Calculated properties

H_i in a-Ga-Zn-O (Ga:Zn = 1:1), Δμ = 0 relative to ½H2, EF = CBM, sample 7 with 162 atoms by DD-PBE0 (remark: a learned potential made the glass; not checked against measurements; includes a lasting rearrangement of the glass) => E_form at the most stable site (OH beside 2 trapped e⁻, q = -1) -0.14 eV